First-principles data

With r²SCAN, we obtain for monoclinic NiTi<sub>2</sub>Te<sub>4</sub> [No. 12] a N(E<sub>F</sub>) of 0.47 per eV per atom.
Calculations on CaAl2(NH2)8 [Pc] with r2SCAN + spin-orbit coupling yield a hole-band spin splitting of 0.00 meV and a spin splitting Δ<sub>CB</sub> of 0.00 meV.